DFT results

Calculations on MnS6F2 in No. 12 with r²SCAN+rVV10 yield an electron mass (along b) of 0.61 m_e, an electron mass (along [101]) of 1.1 m_e and an electron mass (at 21° from the normal to the ab plane) of 2.9 m_e.